r2SCANh predicts that CsGaHf2O6 (Cmcm) has a calculated minimum direct band gap of 5.29 eV and a crystallographic density D_x of 6.65 g/cm^3.
DFT (PBEsol) predicts that Zn4Zr3TiN8 (#156) has a mean atomic volume of 11.7 Å³/atom.
linear response in r2SCAN gives HfTa2Nb5 (#160) an electron-phonon coupling constant of 1.16.
an optimally tuned hybrid (PBE-based, with a spin-orbit correction) gives BiAsO3 (#14) a calculated difference between the minimum direct gap and the fundamental gap with the optimally tuned hybrid functional of 0.37 eV.
r2SCANh predicts that Rb4Hf4Ge3O16 (#1) has a calculated minimum direct band gap of 4.68 eV, a crystallographic density D_x of 4.52 g/cm^3 and a formation energy with respect to competing phases of 31 meV atom⁻¹.
r2SCAN+U predicts that Ca2FeOsO6 (#29) has a magnetization M of 0.00 μ_B/atom.
HSEsol predicts that CdAlSiAs3 (#20) has a calculated minimum direct band gap of 1.94 eV, a calculated band-gap energy (incl. SOC) of 1.73 eV, a crystallographic density D_x of 4.72 g/cm^3 and a formation energy with respect to competing phases of 14 meV atom⁻¹.
strained cells' levels (r2SCAN, without spin-orbit coupling) gives SnGeSe2 (P21/c) (temperature: 600, bands: hse06, carriers: electrons, doping: 19) an electron deformation potential of 3.6 eV.
r2SCAN+rVV10 predicts that a (001)-oriented surface of InSbTe (#62) has a surface energy of 0.42 J/m².
G0W0 from r2SCAN (with r2SCAN's spin-orbit coupling added) predicts that Ge4Si5O18 (#15) has a calculated E_g^dir (G0W0+SOC) of 7.68 eV and a calculated ΔE_g (direct minus fundamental, SOC-corrected G0W0) of 0.05 eV.
an optimally tuned hybrid (PBE-based) predicts that AlN has a calculated difference between the minimum direct gap and the fundamental gap with the optimally tuned hybrid functional of 0.00 eV, a short-range HFX fraction α_SR (tuned) of 30.0 % and a quadratic spread of the Wannier function used to tune the functional of 1.29 Å².
r2SCAN meta-GGA predicts that Zr3BeB5 (#10) has a formation energy per atom of -0.94 eV/atom.
r2SCAN meta-GGA gives Fe8Co7Ni (#123) a modulus of rigidity (G) of 101 GPa and a Young's modulus of 259 GPa.
r2SCAN meta-GGA gives Li2Ti3O6 (#141) an energy width ΔE of the transparent range above the lowest plasmon resonance of 1.65 eV, a width of the hyperbolic energy window of 0.88 eV, a CIE 1976 a,b chroma of 19, a CIE 1976 lightness (L*) of 49, an a* of 14 and a b* (yellowness/blueness) of 12.
r2SCAN meta-GGA predicts that GeSeS (#5) has a magnetization M of 0.00 μ_B/atom.
r2SCAN's bands fitted to HSE06's (with spin-orbit coupling) gives KHf2SbS6 (#162) (temperature: 600, bands: hse06, doping: 21) a HSE06+SOC band gap of the bands used (negative for band overlap) of 2.32 eV.
AMSET (on HSE06's bands) predicts that CsZnInAs2 (#119) has a photodiode electron mobility μ_n of 66.5 cm²/(V s) and a mobility μ_p of holes in the photodiode material of 19.6 cm²/(V s).
r2SCAN meta-GGA predicts that Pt13As2S24 (#12) has a mean atomic volume of 20.3 Å³/atom.
r2SCAN meta-GGA gives AgCuIn2S4 (R3m) a formation energy per atom of -0.54 eV/atom.
r2SCAN+rVV10 gives K2MoO4 (#12) a B_0 of 35 GPa.
r2SCAN+rVV10 gives Sn2SbAs3 (I4/mmm) a modulus of rigidity (G) of 39 GPa and a Young's modulus of 100 GPa.
r2SCAN meta-GGA gives BeZn8As6 (#2) a magnetization M of 0.00 μ_B/atom.
r2SCAN meta-GGA gives Hf2Zr2CN3 (#166) a mean atomic volume of 12.1 Å³/atom.
r2SCAN meta-GGA gives Pa3Tc2RhSn3 (#189) a current spin polarization (I_maj − I_min)/(I_maj + I_min) of 0.00 %, a ħω_p (minimum over directions) of 1.67 eV, a highest Drude plasma frequency along any direction of 2.96 eV, a ρλ of 30.5 10⁻¹⁶ Ω m², a resistivity × electron MFP, best axis of 19.7 10⁻¹⁶ Ω m² and a ρ × λ (worst-case axis) of 42.0 10⁻¹⁶ Ω m².
r2SCANh predicts that LiNbTcBi (#216) has a calculated band-gap energy of 0.80 eV.
r2SCAN meta-GGA gives a (210)-oriented surface of HgBe3Te4 (#5) a surface energy of 0.33 J/m².
r2SCAN+rVV10 predicts that LiMoO3 (R3c) has a crystallographic density D_x of 4.94 g/cm^3, a formation energy with respect to competing phases of 54 meV atom⁻¹, a cohesive energy of the solid of 5.46 eV/atom and a N(E_F) of 0.29 per eV per atom.
r2SCAN meta-GGA predicts that ScMo2C2H (#44) has a crystallographic density D_x of 6.51 g/cm^3, a formation energy with respect to competing phases of 29 meV atom⁻¹, a cohesive energy of the solid of 5.87 eV/atom and a N(E_F) of 0.48 per eV per atom.
Boltzmann equation in r2SCAN+U predicts that BaNiO3 (#62) (temperature: 300) has a Tr(κ_ph)/3 at 300 K from the phonon Boltzmann equation at the r2SCAN+U level of 15.26 W/m·K, a smallest eigenvalue of the κ_lat tensor (r2SCAN+U, T = 300 K) of 2.98 W/m·K, a lattice thermal conductivity anisotropy κ_max/κ_min at 300 K (r2SCAN+U) of 13.3, a mean fractional phonon linewidth ⟨Γ/ω⟩ at T = 300 K from r²SCAN+U of 1.4 % and a relative contribution of phonon coherences to the lattice thermal conductivity at 300 K (BTE, r2SCAN+U) of 3.72 %.
r2SCAN meta-GGA gives Cs2VSe3 (#12) a crystallographic density D_x of 4.03 g/cm^3, a formation energy with respect to competing phases of 4 meV atom⁻¹ and a cohesive energy of the solid of 3.56 eV/atom.
r2SCAN meta-GGA predicts that CsCo2As2 (#164) has a B_0 of 48 GPa.
perturbation theory (r2SCAN) predicts that La3Cu3Sb4 (#220) (temperature: 300, bands: hse06, carriers: electrons, doping: 19) has a high-frequency dielectric constant used as input to AMSET of 21.7.